First-principles data

Ca2FN in R-3m, neutral Ca vacancy, periodic cell with 28 atoms by DFT (PBE) => net spin magnetization integrated over the cell 2 μ_B, maximum local spin moment 0.450 μ_B
YSc2Al3N6 in Cm, neutral Al vacancy (6-fold site), 24-atom cell by DFT (PBE) => net spin magnetization integrated over the cell 1 μ_B, maximum local spin moment 0.220 μ_B
InAl3N4 in P3m1, neutral N vacancy (site 2 of 4), 32-atom cell by PBE+D3(BJ) (remark: doubtful: the moment doesn't fit the electron count, so bands are partly filled on this k-mesh) => net spin magnetization integrated over the cell 0.515 μ_B, maximum local spin moment 0.129 μ_B
ordered Hf0.75Zr0.25O2 in Pmm2, Y at the Hf position (site 2 of 2), 1-in-6 replacement by revPBE (remark: doubtful) => net spin magnetization integrated over the cell 0.313 μ_B, maximum local spin moment 0.032 μ_B
Hf2O6Th in P-31m, neutral native Hf interstitial, periodic cell with 27 atoms by AM05 => net spin magnetization integrated over the cell 1.998 μ_B, maximum local spin moment 0.650 μ_B
willemite-II N4Si3 in I-43d, neutral Si on the N site, periodic cell with 28 atoms by DFT (PBEsol) => net spin magnetization integrated over the cell 1 μ_B, maximum local spin moment 0.484 μ_B
AlN3Sc2 in P2/m, C at the N position (site 2 of 4), 16.7% C-doped by rSCAN (remark: doubtful) => net spin magnetization integrated over the cell 0.129 μ_B, maximum local spin moment 0.051 μ_B
wurtzite AlN in P63mc, C substituting for N, under +0.75% of biaxial strain in the (0001) plane, 1 in 18 by HSE06@PBE (remark: doubtful) => net spin magnetization integrated over the cell 1 μ_B
O2Ti in Fd-3m, Cl at the O position, 1-in-16 replacement by PBE+U => net spin magnetization integrated over the cell 1 μ_B, maximum local spin moment 0.385 μ_B
CdMgW2O8 in P2, neutral Mg-on-W antisite (4-fold site), 24-atom cell by DFT-LDA => net spin magnetization integrated over the cell 4 μ_B, maximum local spin moment 0.884 μ_B
MoS3TeW in P3m1, Sb at the Te position, 1-in-4 replacement by PBE+D3(BJ) (remark: doubtful: the moment doesn't fit the electron count, so bands are partly filled on this k-mesh) => net spin magnetization integrated over the cell 0.618 μ_B, maximum local spin moment 0.083 μ_B
GaIn3Se2Te2 in P3m1, neutral Ga on the Te site (next to 3 In), periodic cell with 32 atoms by PBE+D3(BJ) (remark: doubtful) => net spin magnetization integrated over the cell 0.306 μ_B, maximum local spin moment 0.023 μ_B